Simulation summary

La<sub>2</sub>MnAlO<sub>6</sub> in P4/mmm, No. 123
functional: vdW-DF-cx
remark: doubtful
total magnetic moment per atom: 0.35 μB/atom